Simulation summary

According to r2SCAN meta-GGA, Zr4N3 in R-3m, No. 166 (on the lattice of Ti4N3) has a DOS within ~0.2 eV of EF of 0.448 states/eV per atom.

At the HSE06 hybrid DFT level, TaGe in I4_1md, No. 109 shows a DOS within ~0.2 eV of EF of 0.675 states/eV per atom and a Fermi-surface average of vF of 2.752 10⁵ m/s.

At the DFT (PBEsol) level, MgSc2Zn in Fm-3m, No. 225 shows a DOS within ~0.2 eV of EF of 1.029 states/eV per atom, a Fermi-surface average of vF of 2.454 10⁵ m/s, a VRH shear modulus G of 38.47 GPa, a Hill Young's modulus EH of 96.22 GPa, a stiffness matrix element C11 of 88.63 GPa and a stiffness matrix element C12 of 52.11 GPa.

According to HSE06 hybrid DFT, Ge3C in P3m1, No. 156 has a DOS within ~0.2 eV of EF of 0.116 states/eV per atom.

According to DFT (PBEsol), Pt4AuCuSn2 in Amm2, No. 38 (on the lattice of Ni4AuCuSn2) has a DOS within ~0.2 eV of EF of 0.382 states/eV per atom.

At the r2SCAN+D3(BJ) level, Y4Sb2S3 in P-3m1, No. 164 shows a DOS within ~0.2 eV of EF of 0.099 states/eV per atom.

According to r2SCAN+SOC, Z-phase TaCrN in P4/nmm, No. 129 (+1% biaxial strain in the (100) plane, other dimensions held) has a DOS within ~0.2 eV of EF of 0.344 states/eV per atom, a strain energy of 4.854 meV atom⁻¹ and an average of the two in-plane principal stresses (tension taken as positive) of 6.858 GPa.

At the GAM level, KBaHf2O6 in Fm-3m, No. 225 shows a DOS within ~0.2 eV of EF of 0.609 states/eV per atom.

In the lab, unstrained MnAlGe (Cu2Sb type, P4/nmm) shows an ordered moment of 1.7 μB (for Mn, M(I) site). According to vdW-DF-cx, C38-type MnAlGe (-1% uniaxial strain along [001]) has a DOS within ~0.2 eV of EF of 0.519 states/eV per atom, a spin polarization near the Fermi level of -12.51 % and a maximum local spin moment of 2.096 μB.

According to r2SCAN meta-GGA, ScPd2Ag in P4/mmm, No. 123 (on the lattice of ScPd2Cu) has a DOS within ~0.2 eV of EF of 0.248 states/eV per atom, a Fermi-surface average of vF of 3.047 10⁵ m/s, an intraband plasma frequency ωp (isotropic average) of 2.685 eV, an ab-plane unscreened plasma frequency of 2.794 eV, a Drude plasma energy ħω_p along the c axis of 2.454 eV and a bulk resistivity × MFP, directional mean of 43.96 10⁻¹⁶ Ω m².

At the r2SCAN meta-GGA level, Ta3NbRh4In2 in Amm2, No. 38 (+1.6% biaxial strain in the (010) plane) shows a DOS within ~0.2 eV of EF of 0.678 states/eV per atom, a strain energy of 6.765 meV atom⁻¹ and an average of the two in-plane principal stresses (tension taken as positive) of 3.938 GPa.

According to TM, Fe3Cu in I4/mmm, No. 139 has a DOS within ~0.2 eV of EF of 0.801 states/eV per atom, a Fermi-surface average of vF of 3.264 10⁵ m/s, a spin polarization near the Fermi level of -56.69 % and a maximum local spin moment of 2.641 μB.

At the r2SCAN meta-GGA level, Be5Ti in P6/mmm, No. 191 shows a DOS within ~0.2 eV of EF of 0.297 states/eV per atom, a VRH shear modulus G of 140.4 GPa, a Hill Young's modulus EH of 309.8 GPa, a stiffness matrix element C11 of 292.2 GPa, a stiffness matrix element C12 of 64.60 GPa and a stiffness matrix element C13 of 37.23 GPa.

At the HSE06 hybrid DFT level, YTiAu2Ge2 in P3m1, No. 156 (on the lattice of YScAu2Ge2) shows a DOS within ~0.2 eV of EF of 0.218 states/eV per atom, a spin polarization near the Fermi level of 77.96 % and a maximum local spin moment of 1.021 μB.

According to HSE06 hybrid DFT, VCo3Al2 in P4/mmm (+1.2% uniaxial strain along [001]) has a DOS within ~0.2 eV of EF of 0.345 states/eV per atom, a spin polarization near the Fermi level of 38.35 % and a maximum local spin moment of 1.555 μB.

According to DFT (PBEsol), Ge in P2_1/m, No. 11 has a DOS within ~0.2 eV of EF of 0.029 states/eV per atom.

According to OFR2, BaPt2As in I-42d, No. 122 (remark: doubtful) has a DOS within ~0.2 eV of EF of 0.296 states/eV per atom.

At the HSE06 hybrid DFT level, CaScCu2Si2 in P-3m1 shows a DOS within ~0.2 eV of EF of 0.339 states/eV per atom, a VRH shear modulus G of 52.36 GPa, a Hill Young's modulus EH of 128.6 GPa, a stiffness matrix element C11 of 195.1 GPa, a stiffness matrix element C12 of 38.73 GPa and a stiffness matrix element C13 of 46.99 GPa.

According to DFT-LDA, Zr3In in P6_3/mmc, No. 194 has a DOS within ~0.2 eV of EF of 0.923 states/eV per atom.

According to optB86b-vdW, Rh5Cd in P4/mmm (+2.4% uniaxial strain along [110], other dimensions held) has a DOS within ~0.2 eV of EF of 1.395 states/eV per atom.

According to AM05, hcp Mg in P63/mmc has a DOS within ~0.2 eV of EF of 0.405 states/eV per atom, a Fermi-surface average of vF of 9.111 10⁵ m/s, an intraband plasma frequency ωp (isotropic average) of 7.661 eV, an ab-plane unscreened plasma frequency of 7.544 eV, a Drude plasma energy ħω_p along the c axis of 7.888 eV and a bulk resistivity × MFP, directional mean of 9.521 10⁻¹⁶ Ω m².

At the DFT (PBEsol) level, MgGa in R-3m, No. 166 shows a DOS within ~0.2 eV of EF of 0.362 states/eV per atom, a Fermi-surface average of vF of 11.78 10⁵ m/s, an intraband plasma frequency ωp (isotropic average) of 9.199 eV, an ab-plane unscreened plasma frequency of 9.552 eV, a Drude plasma energy ħω_p along the c axis of 8.451 eV and a bulk resistivity × MFP, directional mean of 7.646 10⁻¹⁶ Ω m².

At the r2SCAN meta-GGA level, PtPdNi2Si2 in P4mm, No. 99 (-1.6% uniaxial strain along [001]) shows a DOS within ~0.2 eV of EF of 0.139 states/eV per atom, an intraband plasma frequency ωp (isotropic average) of 3.733 eV, an ab-plane unscreened plasma frequency of 3.865 eV, a Drude plasma energy ħω_p along the c axis of 3.452 eV, a bulk resistivity × MFP, directional mean of 26.47 10⁻¹⁶ Ω m² and a basal-plane ρλ of 24.68 10⁻¹⁶ Ω m².

According to r2SCAN+rVV10, Sn3TiS2Se3 in P3m1, No. 156 has a DOS within ~0.2 eV of EF of 0.339 states/eV per atom.